Computed values

r²SCAN gives Sr2GeAs4 in I-42d, #122 an E_form of -0.76 eV atom⁻¹.

r²SCAN predicts that Tb6ScMg22 intermetallic in R3m, #160 has a G of 22 GPa and an elastic modulus (E) of 56 GPa.

r²SCAN gives Fe4Ni5Al10 in R-3m a G of 116 GPa and an elastic modulus (E) of 270 GPa.

HSE06 with spin-orbit coupling where it matters, averaged at 300 K, over all directions gives ordered MgBe3Te1.5Se2.5 in P1, #1 a direction-averaged hole mass from HSE06 of 0.63 m0.

r²SCAN gives scandium mercury nitride (Sc3Hg2N2) in R-3m, #166 a cell volume per atom of 15.8 Å³/atom.

r²SCAN predicts that ZrAs2 in Pnnm has a net magnetic moment μ of 0.00 μB per atom.

r²SCAN predicts that the (0001) surface plane of ScHBr2 in P6_3/mmc, #194 has an IP of 6.60 eV.

r²SCAN predicts that the (100) surface of TlCdB5O10 in P21/c has a surface energy σ of 0.89 J m-2.

r²SCAN predicts that SrLaCoRuSi2 in P-4m2, #115 (remark: the magnetic order is undecided) has a maximum on-site magnetic moment of 0.07 μ_B, a magnetization of 0.02 T, an abs(P(EF)) of 15 % and a magnetic energy difference ΔE = E_other − EFM (lowest-energy other order) of 2.5 meV per magnetic atom.

r2SCAN+U gives the (0001) surface plane of barium nickel oxide (BaNi3O7) in R-3, #148 (no spin) an IP of 3.57 eV.

r²SCAN gives D023-ZrGa3 in I4/mmm, #139 a K0 of 107 GPa.

r2SCAN+rVV10 gives GdPd15SbSe31 in P1 a G of 21 GPa and an elastic modulus (E) of 54 GPa.

r2SCAN+U predicts that Sr7GdMn8Se8O48 in P1 has a cell volume per atom of 12.5 Å³/atom.

HSEsol predicts that hafnium molybdenum nitride (Hf11MoN16) in P2, #3 has an E_form of -1.64 eV atom⁻¹.

r2SCAN+rVV10 gives Cu3P4S3I3 in Pnma a crystal density of 3.94 g/cm^3, an energy above the lowest-energy combination of other phases of 16 meV atom⁻¹ and a cohesive energy of 3.31 eV atom⁻¹.

r²SCAN predicts that manganese aluminum silicide (Mn2Al3Si) in C2, #5 (no spin) has a cell volume per atom of 12.4 Å³/atom.

r²SCAN predicts that AcFe2Al9 intermetallic in P6/mmm, #191 has a K0 of 91 GPa.

r2SCAN+rVV10 predicts that calcium zinc selenide (CaZn4Se5) in P2_13, #198 has a net magnetic moment μ of 0.00 μB per atom.

HSE predicts that PbGe24Si11O72 in P1, #1 has a theoretical band gap of 4.52 eV.

HSE predicts that H2Si2O3 in R-3, #148 has a theoretical smallest direct gap of 8.23 eV.

GGA-PBEsol gives Li5Nb8O16 in P-3m1 a K0 of 101 GPa.

HSE predicts that ordered Sn0.125Ge0.5Si0.375 in P-43m, #215 has a net magnetic moment μ of 0.00 μB per atom.

r2SCAN+rVV10 predicts that CsNaC14Bi6 in P6 has a cell volume per atom of 20.0 Å³/atom.

r²SCAN gives sodium hafnium aluminum carbide (Na2Hf2Al6C7) in P-3m1, #164 a net magnetic moment μ of 0.00 μB per atom.